originally adsorbate-free Si(100) with buckled dimer rows in p(2×2) order, with 5.1 Br nm⁻² added by adsorption, removal of one surface atom as SiBr(g), 1.18 nm² cell / r2SCAN+rVV10 (remark: not checked against measurements; an upper bound) / ΔE_rem (minimum over sites found, any ligands supplied by the surface): 6.09 eV
initially unpassivated molybdenum (100) surface with chlorine adsorbed to an areal density of 15.2 atoms/nm², removal of one surface atom as MoCl4(g), 0.79 nm² cell / RPBE//r2SCAN+rVV10 (remark: not checked against measurements; a rebuilt layer, which a real surface needn't reach; an upper bound; r2SCAN+rVV10's magnetism here may be an artefact) / ΔE_rem (minimum over sites found, any ligands supplied by the surface): -0.82 eV
fluorinated ZrO2(001) (monoclinic), 7.5 bridging F nm⁻², after adsorption of 1.9 HF nm⁻², removal of one surface atom as ZrF4(g), 1.07 nm² cell / r2SCAN+rVV10 (remark: not checked against measurements; an upper bound) / ΔE_rem (minimum over sites found, any ligands supplied by the surface): 5.12 eV
rearranged configuration of clean monoclinic HfO2(001) after HF adsorption at 2.8 molecules/nm², removal of one surface atom as H2O(g), 1.05 nm² cell / RPBE//r2SCAN+rVV10 (remark: not checked against measurements; a rebuilt layer, which a real surface needn't reach; an upper bound) / ΔE_rem (minimum over sites found, any ligands supplied by the surface): 1.16 eV